compound; space group; system; method; largest eigenvalue of the on-site force-constant matrix (all other atoms held fixed) [eV/Å²]; self-force constant along the middle principal axis with the rest of the lattice frozen [eV/Å²]; self-force constant along the softest principal axis with the rest of the lattice frozen [eV/Å²]
wurtzite GaN; P63mc; F on N's site next to Fe on Ga's site, charge +2, Cs symmetry, atom: the defect's F, with 1 Fe and 3 Ga as neighbours; r²SCAN; 5.53; 3.71; 3.43